Simulation summary

Within rSCAN, 4H-ZnS (-2.25% biaxial strain in the (0001) plane) is found to have a strain energy of 10.84 meV atom⁻¹ and a ⟨σ$_∥$⟩ (tension positive) of -4.007 GPa.